When SnK₂I₆ (space group P2₁/c) is calculated with DFT-r2SCAN, the V/N is 42.6 Å³/atom.
When Li₂O (space group Pnma) (-0.75% uniaxial deformation along [001]) is calculated with DFT-HSE06, the calculated minimum direct band gap is 7.610 eV, the strain energy is 0.300 meV per atom and the σ_uniaxial (tensile > 0) is -1.084 GPa.
We ran DFT-PBEsol on ordered ZnSe₀.₅Te₀.₅ (space group Cm) and found that its V/N is 25.1 Å³/atom.
We ran DFT-HSE06 on ZnHf₂O (space group Cmcm) and found that its ΔHf is -1.22 eV per atom.
We ran DFT-r2SCAN on WPtNi4Si6 (space group P4mm) and found that its DOS near EF (about ±0.4 eV) is 0.303 states/eV per atom.
When Sn₂Al₂O₇ (space group C2/c) is calculated with DFT-HSE06, the calculated minimum direct band gap is 3.944 eV.
When Mo₂PbMgO₈ (space group I4̄) is calculated with revTPSS, the reciprocal of the direction-averaged inverse hole effective mass is 1.852 m_0.
We ran r2SCAN-L on PtCoMnHf (space group Pmmm) (-1% equibiaxial strain in (001)) and found that its net spin moment is 0.96 μB/atom.